Calculated properties

Formula & System & Functional & Remark & Principal ²⁷Al hyperfine coupling of smallest magnitude [MHz] & ²⁷Al principal hyperfine constant A_ii (middle in magnitude) [MHz] & Largest-magnitude principal value of the ²⁷Al hyperfine tensor [MHz] \\
\hline
2H-AlN & carbon–silicon defect pair (C_N–Si_Al), charge +1, spin 1/2, about Cs symmetry, nucleus: Al with 3 N at 1.87 to 1.91 Å and 1 C at 1.99 Å, 1.99 Å from the atom with the most spin, mean of 2 alike & HSE06 & the isotropic part lacks core polarization & -9.86 & -19.9 & -21.0 \\